Calculated properties

compound	system	theory	remark	result
the gas-phase reaction NiCl2(cod) → NiCl2 + cod	cod: 1,5-cyclooctadiene	a collision-limit estimate on CCSD(T)//PBE0-D3(BJ)	not checked against measurements; a ground state's spin is unsure; the program warned about an electronic state	log10(k∞,max/s⁻¹) at 200 °C 3.8; log10(k∞,max/s⁻¹) at 300 °C 6.3; log10(k∞,max/s⁻¹) at 400 °C 8.1
gas-phase reaction Ta(NMe2)5 → Ta(NMe2)4 + NMe2	-	a collision-limit estimate on ωB97M-V//PBE0-D3(BJ)	not checked against measurements	log10(k∞,max/s⁻¹) at 400 °C -0.6
gas-phase reaction ZrEt(OMe)3 → Zr(OMe)3 + Et	-	a collision-limit estimate on ωB97M-V//PBE0-D3(BJ)	not checked against measurements	log10(k∞,max/s⁻¹) at 400 °C -1.7
gas-phase reaction [In(OMe)]2 → 2 In(OMe)	-	a collision-limit estimate on ωB97M-V//PBE0-D3(BJ)	not checked against measurements	log10(k∞,max/s⁻¹) at 200 °C 1.2
gas-phase reaction In(CF3)3 → In(CF3)2 + CF3	-	a collision-limit estimate on ωB97M-V//PBE0-D3(BJ)	not checked against measurements	log10(k∞,max/s⁻¹) at 200 °C -7.7; log10(k∞,max/s⁻¹) at 300 °C -3.0; log10(k∞,max/s⁻¹) at 400 °C 0.4
gas-phase reaction Cu(acac)(PH3) → Cu(acac) + PH3	acac: acetylacetonato	a collision-limit estimate on CCSD(T)//PBE0-D3(BJ)	not checked against measurements	log10(k∞,max/s⁻¹) at 200 °C 2.6; log10(k∞,max/s⁻¹) at 300 °C 5.1; log10(k∞,max/s⁻¹) at 400 °C 6.9
gas-phase reaction Mo(CO)5(PF3) → Mo(CO)4(PF3) + CO	-	a collision-limit estimate on CCSD(T)//PBE0-D3(BJ)	not checked against measurements	log10(k∞,max/s⁻¹) at 200 °C 0.4; log10(k∞,max/s⁻¹) at 300 °C 3.5; log10(k∞,max/s⁻¹) at 400 °C 5.7
gas-phase reaction Rh(Me-amd)3 → Rh(Me-amd)2 + Me-amd	Me-amd: N,N'-dimethylacetamidinato	a collision-limit estimate on ωB97M(2)//PBE0-D3(BJ)	not checked against measurements	log10(k∞,max/s⁻¹) at 300 °C -2.9; log10(k∞,max/s⁻¹) at 400 °C 0.6